Calculated properties

Calculations on the (101) surface of Sc5ZrAu4 (space group P4/mmm) (9.8 Å film) with GGA-PBEsol yield a density of states within about 0.2 eV of the Fermi level of 1.163 states/eV per atom.
With optB88-vdW, we obtain for the hexagonal Al5Ga(11-20) surface (space group #187) (film 7.1 angstroms in thickness) (remark: doubtful) a density of states within about 0.2 eV of the Fermi level of 0.561 states/eV per atom.
Calculations on hexagonal BaFe2H6 (space group #191) with GAM yield a density of states within about 0.2 eV of the Fermi level of 0.238 states/eV per atom, a spin polarisation near the Fermi level of -64.53 % and a largest spin moment on one atom of 2.650 μB.
With MS0, we obtain for a thin film exposing the (010) face of AlCu (~8 Å thick, indexed on the ordered crystal's axes, outermost Al replaced by Sn) a density of states within about 0.2 eV of the Fermi level of 0.292 states/eV per atom.
With GGA-PBEsol, we obtain for the tetragonal Au4CeZn2(100) surface (space group #139) (film 6.9 angstroms in thickness) a density of states within about 0.2 eV of the Fermi level of 2.292 states/eV per atom, a spin polarisation near the Fermi level of 81.75 % and a largest spin moment on one atom of 0.833 μB.
With r²SCAN, we obtain for the tetragonal Hf4Se(100) surface (space group #122) (film 4.1 angstroms in thickness) a density of states within about 0.2 eV of the Fermi level of 0.930 states/eV per atom.
With r2SCAN+rVV10, we obtain for the hexagonal CrRu3(0001) surface (space group #194) (film 10.6 angstroms in thickness) (remark: doubtful) a density of states within about 0.2 eV of the Fermi level of 1.114 states/eV per atom, a spin polarisation near the Fermi level of 11.05 % and a largest spin moment on one atom of 3.167 μB.
With GGA-PBEsol, we obtain for the rhombohedral Cr2GaN(11-20) surface (space group #160) (film 4.2 angstroms in thickness) a density of states within about 0.2 eV of the Fermi level of 0.784 states/eV per atom and a spin polarisation near the Fermi level of 31.95 %.
Calculations on orthorhombic Ni5V (space group #65) with GGA-PBEsol yield a density of states within about 0.2 eV of the Fermi level of 1.095 states/eV per atom, a shear modulus (Hill average) of 106.7 GPa, a Young's modulus (Hill average) of 278.6 GPa, a Poisson's ratio (Hill average) of 0.305, a longitudinal speed of sound in a polycrystal of 6.510 km/s and a transverse speed of sound in a polycrystal of 3.449 km/s.
With r²SCAN, we obtain for Hf2TiMoN2 (space group Amm2) a density of states within about 0.2 eV of the Fermi level of 0.487 states/eV per atom.
With r2SCAN+SOC, we obtain for orthorhombic BaIn2Ir (space group #63) a density of states within about 0.2 eV of the Fermi level of 0.504 states/eV per atom.
With GGA-PBEsol, we obtain for the tetragonal HfTe4(110) surface (space group #124) (film 9.2 angstroms in thickness) a density of states within about 0.2 eV of the Fermi level of 0.095 states/eV per atom.
Calculations on the (001) surface of Au8ZnAl2 (space group P-1) (19.8 Å film) with SOGGA (remark: doubtful: the cells may differ in a second way, such as a distortion that only some of them made, so their differences needn't come from the stated change) yield a density of states within about 0.2 eV of the Fermi level of 0.311 states/eV per atom.
With GGA-PBEsol, we obtain for hexagonal Ga3Ir2RhZr3 (space group #189) a density of states within about 0.2 eV of the Fermi level of 0.520 states/eV per atom.
With PBEsol+U+D3(BJ), we obtain for a thin film exposing the (11-20) face of GdPPt (≈10 Å thick, Gd → La substitution at the outermost Gd sites) a density of states within about 0.2 eV of the Fermi level of 0.369 states/eV per atom, a spin polarisation near the Fermi level of -2.52 % and a largest spin moment on one atom of 7.103 μB.
Calculations on the tetragonal Hf2IrMn(110) surface (space group #123) (film 11.2 angstroms in thickness) with BEEF-vdW yield a density of states within about 0.2 eV of the Fermi level of 0.598 states/eV per atom, a spin polarisation near the Fermi level of -33.78 % and a largest spin moment on one atom of 3.050 μB.